Calculated properties

[DFT-PBEsol] hexagonal Fe₃RuY₂ in P6₃/mmc, #194: lattice constant a = 5.034 Å, lattice constant c = 8.548 Å, density = 7.902 g/cm³, mean distance to the nearest neighbour = 2.661 Å, shortest distance between two atoms = 2.486 Å
[OFR2] rhombohedral CuAu₃Mg₄ in R3̄m, #166, Pt substitutional on Au (14-fold site), 1 out of 12: density of states within about 0.4 eV of the Fermi level = 0.281 states/eV per atom